Computed values

| compound | method | remark | result |
|---|---|---|---|
| elementary step SiHF* + * → SiH* + F* on Ir(100) | harmonic transition-state theory on RPBE//rev-vdW-DF2 | - | lg(k_fwd/s⁻¹) at 200 °C -3.9; lg(k_fwd/s⁻¹) at 300 °C -1.1; lg(k_fwd/s⁻¹) at 400 °C 0.9; log10 of the reverse rate constant in s⁻¹ at 300 °C, per site at unit coverages 2.2 |
| the reaction Al(C2H5)2(Cp)* → Al(C2H5)2* + (Cp)* on Al/Cu-terminated θ-CuAl2(101) | harmonic transition-state theory on optB88-vdW//rev-vdW-DF2 | the same calculation in rev-vdW-DF2 missed its lab check on barriers | lg(k_fwd/s⁻¹) at 200 °C 8.7; lg(k_fwd/s⁻¹) at 300 °C 9.5; lg(k_fwd/s⁻¹) at 400 °C 10.0; log10 of the reverse rate constant in s⁻¹ at 300 °C, per site at unit coverages 8.3; reactive sticking coefficient at 300 °C (log10) 0.0 |